compound, symmetry, system, method, result
Ca4SbI5, C2/m, no spin, r2SCAN+rVV10, density 4.02 g/cm^3; E_coh 3.61 eV/atom
"GaAs (0.7 µm, 1e15 cm⁻³ doping)", -, -, VASP (mBJ), "reverse breakdown voltage VBR 24.4 V; impact-ionization threshold energy of electrons Eth,e 2.98 eV; electron drift velocity at the breakdown field 0.498 10⁷ cm/s; E-field for a hole avalanche coefficient βp of 10⁴ cm⁻¹ 0.341 MV/cm"
Mo2CBi2, P63/mmc, -, DFT-r2SCAN, atomic volume 20.6 Å³/atom
Ba2AlTaO6, Fm-3m, -, DFT-r2SCAN, atomic volume 12.7 Å³/atom
LaClF2, Cmcm, -, DFT-r2SCAN, calculated direct gap Eg^dir 5.15 eV
KPt2, Imma, no spin, r2SCAN+rVV10, heat of formation 0.17 eV/atom
NaCl-type vanadium monohydride, -, (210) surface plane, r2SCAN+rVV10, γ_surf 1.99 J/m2
Co3BeGa2, P-3m1, -, DFT-PBE, atomic volume 11.0 Å³/atom
EuSn2P2, P-3m1, -, DFT-r2SCAN, density 5.52 g/cm^3; energy above the lowest-energy combination of other phases 21 meV atom⁻¹; E_coh 3.69 eV/atom; density of states at the Fermi level 0.08 per eV per atom
La2GdGaO6, Cmc2_1, oxygen self-interstitial, DFT-r2SCAN, O–host binding energy for a single guest atom -0.71 eV; relaxation volume of one O interstitial 7.4 Å³; net spin moment change of the simulation cell after inserting one oxygen atom 0.00 μB
ThPd2Ge2, I4/mmm, -, DFT-r2SCAN, density 10.35 g/cm^3; energy above the lowest-energy combination of other phases -52 meV atom⁻¹; E_coh 5.21 eV/atom; density of states at the Fermi level 0.41 per eV per atom
BaSr4O5, C2/m, -, DFT-r2SCAN, density 5.24 g/cm^3; E_coh 5.26 eV/atom